Calculated properties

Within HISS, a C vacancy near the interface of SiO2 on 4H-SiC(11-20) (0.8 Å into the 4H-SiC from interface 2, at a site bonded to 1 O + 3 Si) (remark: one site in one model; shallow levels aren't counted; the defect moves or rebonds away from this site; includes a wider rearrangement of the stack; a charge may be bound only by the small cell) is found to have a stable charge with the Fermi level at the VBM of 4H-SiC of 2 e and a stable charge with the Fermi level at the CBM of 4H-SiC of -4 e.
Within RPBE//r2SCAN+rVV10, an inhibitor layer of 1,3-diisopropylimidazol-2-ylidene (bound by IiPr → C9H15N2* + ½ H2) on bare Ru(0001) surface (1.57 nm² supercell) (remark: r2SCAN+rVV10 missed its lab check on layers' densities and losses) is found to have a saturation coverage (until sites run out or further molecules gain over 2.0 eV less than the first) of 1.3 molecules per nm².
A top Sr atom (originally bonded to 7 F) carrying 2 H (the surface has 2 F fewer) on SrF$_2$(111) surface (1.29 nm² surface cell) was studied in r2SCAN+rVV10, where its Bader charge of the Sr atom equals 1.67 e, its total Bader charge of the ligands equals -1.55 e, its outward displacement of the Sr atom equals 0.00 Å, its length of the Sr atom's shortest bond to the surface equals 2.47 Å and its number of the Sr atom's remaining bonds to the surface equals 5.
Within r2SCAN+rVV10, one cesium atom on free-standing monolayer 1H-WSe$_2$ with one tungsten vacancy (adsorbed from above, 80-atom sheet supercell) is found to have a highest filled level relative to the vacuum (on the atom's side) of -3.97 eV and a lowest empty level relative to the vacuum (on the atom's side) of -3.62 eV.
the reaction WH2Cp2* → WH2(cyclo[CCHCHCHCH])(Cp)* + H* on W(110) was studied in rev-vdW-DF2 (remark: this method missed its lab check; it probably has a faster way to split), where its activation barrier from the adsorbed reactant equals 0.75 eV and its energy of the transition state relative to the gas-phase reactant equals -4.26 eV.
The reaction O-H* + MoOCl4 → O-MoOCl3* + HCl at a full inhibitor layer of acetic acid (bound by AcOH + OH* → C2H3O2* + H2O; 5.4 per nm²) on amorphous Al2O3 with 7.2 OH per nm² (1.11 nm² cell) was studied in optB88-vdW//r2SCAN+rVV10 (remark: not checked against measurements; one patch of a glass that a learned potential made; the reference layer relaxed to a lower form; the slab has a lower form), where its transition-state energy (relative to the separated reactants) equals 1.88 eV, its activation barrier (from the adsorbed state) equals 2.88 eV, its shift of the transition-state energy by the inhibitor (inhibited less uninhibited surface, each at its best site) equals 3.08 eV, its reaction energy (from the separated reactants to the adsorbed products) equals 0.52 eV and its reaction energy (from the separated reactants to the separated products) equals 0.90 eV.
The nitrogen–nitrogen complex (N$_\text{i}$–N$_\text{i}$) in wurtzite gallium mononitride (charge +2, Cs symmetry, local vibrational mode: the 3rd highest of 8 found about its light atoms, mainly a stretch of N-N) was studied in HSE06 at r2SCAN's lattice (remark: the defect has a further local mode, which wasn't calculated), where its harmonic wavenumber equals 1173 cm-1.
Off-center B on W's site in WSi2 (I4/mmm) was studied in r2SCAN + defect scattering theory (remark: not checked against measurements; only the initial slope, as a whole at.% may add far less), where its residual resistivity in the dilute limit (averaged over directions) equals 115 μΩ cm per at.%, its residual resistivity in the dilute limit (along a) equals 124 μΩ cm per at.% and its residual resistivity in the dilute limit (along c) equals 95.7 μΩ cm per at.%.
Within r²SCAN, amorphous InGaZnO$_4$ (quenching rate = 270 K/ps) with one O atom replaced by N (charge 0, with N bonded to Zn at 1.89 Å, Ga at 1.90 Å, Zn at 2.07 Å, In at 2.23 Å) (remark: a learned potential made the glass) is found to have a Bader charge of that N of -1.36 e.
oxygen vacancy in amorphous In–Ga–Zn–O (In:Ga:Zn = 3:1:2) (168-atom cell, configuration 3, Fermi energy at the conduction band edge, ½O$_2$ reference) was studied in HISS (remark: a learned potential made the glass; not checked against measurements; the highest saddle's energy is only estimated; corrected for the glass's own relaxation), where its lowest formation energy plus long-range migration barrier (charge +2) equals 4.43 eV.
the reaction MoO$_2$Cl$_2$* + Si* → MoO$_2$Cl* + SiCl* on Mo(110) precovered with 16.9 Si per nm² (surface cell area 1.12 nm²) was studied in RPBE//rev-vdW-DF2 (remark: the surface itself rearranges; the layer rearranges into a higher form than its reference, and a lower one may exist; a ligand has nearly left the adsorbed molecule), where its activation barrier from the separately adsorbed reactants equals 0.68 eV.
the second transition state in the aqueous cleavage of the Si-C bond of Si(OH)3-CH(SiH3)2 (a cluster model of SiC or SiCO) by OH⁻ (3 further explicit waters, etchant at 1 mol/L, associative path; at this point: Si-C breaks and H transfer) was studied in B3LYP-D4/C-PCM, where its Si-C distance (bond to the leaving group) equals 2.699 Å and its magnitude of the imaginary frequency equals 141 cm-1.
Within PBE0-D3(BJ)//ωB97X-D3(BJ), the gas-phase dissociative ionization e⁻ + Si(SiH3)Cl2 → SiCl2⁺ + SiH3 + 2 e⁻ (remark: not checked against measurements) is found to have a thermochemical threshold energy at 0 K of 11.15 eV.
the loss of Cl⁻ from WCl$_2$Br on gas-phase electron attachment to leave neutral WClBr was studied in PBE0-D3(BJ)//ωB97X-D3(BJ) (remark: not checked against measurements; a ground state's spin is unsure), where its thermochemical threshold energy at 0 K equals 0.91 eV.
Within scalar-relativistic r2SCAN, an isolated pair of neutral Y and Lu atoms (lowest electronic state found, spin-unrestricted) is found to have an expectation value of S² (2.4 Å apart) of 6.08 and an expectation value of S² (2.6 Å apart) of 6.04.
Within r2SCAN+rVV10//rev-vdW-DF2, the reaction CH3C* → CH3* + C* on N-terminated ε-TaN(10-11) (remark: not checked against measurements) is found to have a reaction energy (each species adsorbed separately) of 0.59 eV.
A zinc interstitial (Zn$_\text{i}$) in cuprite red copper oxide (at the energy minimum of the migration path) was studied in PBEsol (remark: a rival form or path lies close; not checked against measurements), where its lowest principal value of the elastic dipole (positive if it expands the crystal) (charge 0) equals -4.1 eV, its middle principal value of the elastic dipole (positive if it expands the crystal) (charge 0) equals -1.6 eV and its highest principal value of the elastic dipole (positive if it expands the crystal) (charge 0) equals -0.2 eV.
the gas-phase dissociative electron attachment e⁻ + AsH(SiH3) → As(SiH3)⁻ + H was studied in ωB97M-V//ωB97X-D3(BJ) (remark: not checked against measurements), where its thermochemical threshold energy at 0 K equals 1.35 eV.
Within PBE0-D3(BJ)//ωB97X-D3(BJ), the gas-phase silylation reaction SiH$_2$Cl$_2$ + SiH$_4$ → SiH$_3$SiH$_2$Cl + HCl (remark: not checked against measurements) is found to have an activation enthalpy at 298 K (from separated reactants, singlet path) of 205.1 kJ/mol.
CH3CCH adsorbed on Al/Rh-terminated RhAl(110) was studied in detailed balance with unit sticking on optB88-vdW//rev-vdW-DF2 (remark: the same calculation in rev-vdW-DF2 missed its lab check on binding energies), where its log10 of the desorption rate constant in s⁻¹ (200 °C) equals -5.4, its log10 of the desorption rate constant in s⁻¹ (300 °C) equals -1.4 and its log10 of the desorption rate constant in s⁻¹ (400 °C) equals 1.3.
Within transition-state theory with Eckart tunneling on r2SCAN-D4//ωB97X-D3(BJ), the gas-phase silylation reaction HfCl$_4$ + SiH$_4$ → Hf(SiH$_3$)Cl$_3$ + HCl (remark: not checked against measurements) is found to have a log10 of the rate constant in cm³ molecule⁻¹ s⁻¹ (100 °C, high-pressure limit) of -39.0, a log10 of the rate constant in cm³ molecule⁻¹ s⁻¹ (200 °C, high-pressure limit) of -33.2, a log10 of the rate constant in cm³ molecule⁻¹ s⁻¹ (300 °C, high-pressure limit) of -29.5 and a log10 of the rate constant in cm³ molecule⁻¹ s⁻¹ (400 °C, high-pressure limit) of -26.8.
aqueous-phase Si–O bond scission in the SiO$_2$ cluster model Si(OH)$_3$-OSiH$_3$ by CH3COOH (plus 3 explicit H2O, etchant conc. 1 M, proceeding associatively) was studied in ωB97M-V/C-PCM//B3LYP-D4 (remark: this method missed its lab check; in ωB97M-V/SMD it lies below a neighboring minimum, so is no barrier from that side), where its Gibbs energy of the second transition state relative to the separated reactants (Si-O breaks and H transfer, 25 °C) equals 75.4 kJ/mol.
niobium disilicide (P6$_2$22) (0.2 at.% Si-rich) was studied in PBEsol + transition-state theory with r2SCAN vibrations (remark: the same calculation in r2SCAN missed its lab check on diffusion in compounds; a lower path may exist), where its Arrhenius activation energy at 300 °C of the net-transport (not tracer) diffusivity of whole formula units (in the basal plane) equals 4.50 eV, its log10 of the net-transport (not tracer) diffusivity of whole formula units in cm²/s at 100 °C (in the basal plane) equals -64.3, its log10 of the net-transport (not tracer) diffusivity of whole formula units in cm²/s at 300 °C (in the basal plane) equals -43.1 and its log10 of the net-transport (not tracer) diffusivity of whole formula units in cm²/s at 400 °C (in the basal plane) equals -37.2.
Within HISS, O vacancy in the vicinity of the a-SiO$_2$/a-Hf$_{0.5}$Zr$_{0.5}$O$_2$ interface (3.1 Å from interface 1 in a-SiO$_2$, coordinated by 2 Si) (remark: one site in one model; a metastable level in HSE06; a nearby site is lower; a lower state of another sort isn't counted; the same calculation in HSE06 missed its lab check) is found to have a transition level above valence band of amorphous Hf0.5Zr0.5O2 (+1/0) of 2.87 eV.
Within ωB97M-V/C-PCM//B3LYP-D4, the aqueous cleavage of the Ge-Ge bond of Ge(OH)3-GeH3 (a cluster model of germanium) by water (3 further explicit waters, in pure water, associative path) (remark: this method missed its lab check; in ωB97M-V/SMD it lies below a neighboring minimum, so is no barrier from that side) is found to have a Gibbs energy of the first transition state relative to the separated reactants (Ge-O forms and 2 H transfers, 25 °C) of 88.3 kJ/mol.
Within HSE06-D3(BJ)//r2SCAN+rVV10 with a ωB97M-V cluster correction, the etch step (*O)2SiF2 + ClF3(g) → (*O)SiF3 + *OClF2 (ClF3 breaking the Si-O back bond; once the site has reacted with 1 HF) on α-cristobalite SiO$_2$(101) surface with a coverage of 4.9 F/nm² (1.63 nm² surface cell) (remark: r2SCAN+rVV10 missed its lab check on barriers; a lower path may exist) is found to have an activation barrier (from the adsorbed state) of 0.96 eV, a transition-state energy (relative to the separated reactants) of 0.68 eV and an overall barrier (largest rise from any state to a later one) of 1.04 eV.
Within r2SCAN+rVV10, the reaction [C2H5O]* + MoCl5 → Cl* + [C2H5O]MoCl4 at a full inhibitor layer of ethanol (bound by EtOH + OH* → C2H5O* + H2O; 3.4 per nm²), less one molecule per cell, on amorphous MoO$_3$ slab with a surface OH density of 4.1 per nm², modeling the native oxide on molybdenum (1.46 nm² supercell) (remark: one patch of a glass that a learned potential made) is found to have a Bader charge of the reacting O atom at the transition state of -1.14 e and a Bader charge of the reacting Cl atom at the transition state of -0.51 e.
a free-standing (01-11) film of 2 cation layers cut from hexagonal (P-3m1) La2O3 (indices in the a, b, c = 3.9, 3.9, 6.1 Å setting, adsorbate-free) was studied in r2SCAN+rVV10 (remark: not checked against measurements), where its surface stress along the cell's 3.93 Å edge (positive if tensile) equals 1.79 N/m, its surface stress perpendicular to the cell's 3.93 Å edge (positive if tensile) equals 0.97 N/m and its magnitude of the shear surface stress along the cell's 3.93 Å edge equals 0.01 N/m.
Within ωB97M-V//ωB97X-D3(BJ), the gas-phase dissociative electron attachment e⁻ + GeMe3(NCO) → GeMe3⁻ + NCO (remark: not checked against measurements) is found to have a thermochemical threshold energy at 0 K of 3.30 eV.
Within HSE06, a manganese interstitial (Mn$_\text{i}$) in ferroelectric orthorhombic zirconium(IV) oxide (remark: this charge state isn't settled) is found to have a distance from the Mn atom to its nearest neighbour, O (charge +5) of 1.84 Å, a distance from the Mn atom to its nearest neighbour, O (charge +4) of 1.85 Å, a distance from the Mn atom to its nearest neighbour, O (charge +3) of 1.83 Å, a distance from the Mn atom to its nearest neighbour, O (charge +2) of 1.94 Å, a distance from the Mn atom to its nearest neighbour, O (charge +1) of 1.91 Å and a distance from the Mn atom to its nearest neighbour, O (charge 0) of 1.91 Å.
Within r2SCAN-D4//ωB97X-D3(BJ), the gas-phase dissociative ionization e⁻ + OiPr → Me2CO + H⁺ + 2 e⁻ (parent molecule: isopropoxyl radical) (remark: not checked against measurements) is found to have a thermochemical threshold energy at 0 K of 14.19 eV.
Within ωB97M-V/SMD//B3LYP-D4, the wet-etch step in which aqueous F⁻ with NH$_4$⁺ cleaves the Si-Si bond of SiH(SiH$_3$)$_2$-SiH$_3$ (cluster model of Si) (3 more waters included explicitly, 1 mol dm⁻³ etchant with its components already associated, proceeds associatively) (remark: this method missed its lab check) is found to have an electronic energy of the reactant complex relative to the separated reactants of -35.1 kJ/mol, an electronic energy of the first transition state relative to the separated reactants (Si-F forms) of 9.9 kJ/mol, an electronic energy of the first intermediate relative to the separated reactants (adduct) of 1.6 kJ/mol, an electronic energy of the second transition state relative to the separated reactants (Si-O forms and Si-Si breaks) of 67.0 kJ/mol, an electronic energy of the second intermediate relative to the separated reactants (with the bond broken and a new group on the center) of 53.6 kJ/mol and an electronic energy of the third transition state relative to the separated reactants (H transfer) of 63.9 kJ/mol.